First-principles data

rocksalt LaN (311), top layer a half-occupied layer of La, then N by DFT-r2SCAN -> out-of-plane displacement of outer lanthanum atoms (positive away from the slab centre) -0.10 Å
tetragonal Li₅La₅Si₄N₁₂ (110) (P-4b2, tetragonal), top layer a half-occupied layer of La₄N₄, then N by DFT-r2SCAN -> out-of-plane displacement of outer lanthanum atoms (positive away from the slab centre) -0.09 Å, out-of-plane displacement of outer nitrogen atoms (positive away from the slab centre) -0.17 Å
koutekite (Cu₅As₂), (110) surface, top layer a half-occupied layer of Cu, then As and Cu by DFT-r2SCAN -> out-of-plane displacement of outer copper atoms (positive away from the slab centre) -1.37 Å
Pd5InAs (P4/mmm), (100) surface, ending in half a plane of Pd2In over Pd3As by DFT-r2SCAN -> out-of-plane displacement of outer palladium atoms (positive away from the slab centre) -0.14 Å, out-of-plane displacement of outer indium atoms (positive away from the slab centre) -0.07 Å
monoclinic barium tungsten sulfide BaWS₄ (001) (P2₁/c, monoclinic), top layer S, then S and S by r2SCAN+rVV10 -> out-of-plane displacement of outer sulfur atoms (positive away from the slab centre) -0.10 Å
tetragonal FeSi₂ (100), top layer a half-occupied layer of Si, then Fe by DFT-r2SCAN -> out-of-plane displacement of outer silicon atoms (positive away from the slab centre) -0.06 Å
Mn3Nb6O11 (P-3m1), (10-10) surface, ending in half a plane of O over MnO by r2SCAN+U -> out-of-plane displacement of outer oxygen atoms (positive away from the slab centre) -0.08 Å
cubic Ir-Sn compound IrSn₂ (100) (Fm-3m, cubic), top layer a half-occupied layer of Sn, then Ir by DFT-r2SCAN -> out-of-plane displacement of outer tin atoms (positive away from the slab centre) -0.30 Å
orthorhombic Sn(SCN)F (011) (Pnma, orthorhombic), top layer Sn, then NF by r2SCAN+rVV10 -> out-of-plane displacement of outer tin atoms (positive away from the slab centre) -0.23 Å
monoclinic barium lanthanum bismuth oxide Ba₂LaBiO₆ (001) (C2/m, monoclinic), top layer a half-occupied layer of La, then O by DFT-r2SCAN -> out-of-plane displacement of outer lanthanum atoms (positive away from the slab centre) -0.18 Å
CsSmSiS4 (P212121), (011) surface, ending in half a plane of S over half a plane of Sm, S, Si, half a plane of S and S by r2SCAN+rVV10 -> out-of-plane displacement of outer sulfur atoms (positive away from the slab centre) -0.10 Å
tetragonal barium cadmium antimonide BaCdSb₂ (101) (I4/mmm, tetragonal), top layer a half-occupied layer of Sb, then Sb and Cd by r2SCAN+rVV10 -> out-of-plane displacement of outer antimony atoms (positive away from the slab centre) -0.17 Å
tetragonal Ca-Mg-Ag compound Ca₄Mg₃Ag (104) (P4/mmm, tetragonal), top layer Ca₄Mg₃Ag, then Ca₄Mg₃Ag by DFT-r2SCAN -> out-of-plane displacement of outer calcium atoms (positive away from the slab centre) 0.00 Å, out-of-plane displacement of outer magnesium atoms (positive away from the slab centre) -0.08 Å, out-of-plane displacement of outer silver atoms (positive away from the slab centre) -0.33 Å
triclinic C₂H₁₂F₆N₂O₆P₂U₂ (-111) (P-1, triclinic), top layer H, then HF by r2SCAN+rVV10 -> out-of-plane displacement of outer hydrogen atoms (positive away from the slab centre) 0.01 Å
monoclinic Sr-Pt-In compound Sr₂Pt₂In (001) (C2/c, monoclinic), top layer a half-occupied layer of In, then Sr by DFT-r2SCAN -> out-of-plane displacement of outer indium atoms (positive away from the slab centre) -0.11 Å
tetragonal europium palladium antimonide EuPd₂Sb₂ (100) (P4/nmm, tetragonal), top layer EuPd₂Sb₂, then EuPd₂Sb₂ by DFT-r2SCAN -> out-of-plane displacement of outer europium atoms (positive away from the slab centre) -0.26 Å
tetragonal calcium nickel phosphide CaNi₂P₂ (101) (I4/mmm, tetragonal), top layer a half-occupied layer of Ca, then Ni by DFT-r2SCAN -> out-of-plane displacement of outer calcium atoms (positive away from the slab centre) -0.14 Å
NaCl-type SnS (100), top layer SnS, then SnS by DFT-r2SCAN -> out-of-plane displacement of outer tin atoms (positive away from the slab centre) -0.04 Å, out-of-plane displacement of outer sulfur atoms (positive away from the slab centre) -0.14 Å
tungstenite (WS₂) (P6₃/mmc, hexagonal), (0001) surface, top layer S, then W by r2SCAN+rVV10 -> out-of-plane displacement of outer sulfur atoms (positive away from the slab centre) 0.00 Å
Y2SiSe (I41/amd), (100) surface, ending in Y2SiSe over Y2SiSe by DFT-r2SCAN -> out-of-plane displacement of outer yttrium atoms (positive away from the slab centre) -0.12 Å, out-of-plane displacement of outer silicon atoms (positive away from the slab centre) 0.04 Å, out-of-plane displacement of outer selenium atoms (positive away from the slab centre) 0.13 Å
trigonal magnesium zinc oxide Mg₂ZnO₃ (10-10) (P-3m1, trigonal), top layer O (out of MgO), then Mg (out of MgO) and ZnO by DFT-r2SCAN -> out-of-plane displacement of outer oxygen atoms (positive away from the slab centre) -0.32 Å
tetragonal Zr-In compound ZrIn₃ (101) (I4/mmm, tetragonal), top layer a half-occupied layer of In, then In, In and Zr by DFT-r2SCAN -> out-of-plane displacement of outer indium atoms (positive away from the slab centre) 0.18 Å
BaSnS3 (Pnma), (112) surface, ending in half a plane of S over half a plane of S and 2 S by r2SCAN+rVV10 -> out-of-plane displacement of outer sulfur atoms (positive away from the slab centre) 0.23 Å
Lu2Si2O7 (C2/m), (111) surface, ending in O over LuO by DFT-r2SCAN -> out-of-plane displacement of outer oxygen atoms (positive away from the slab centre) -0.25 Å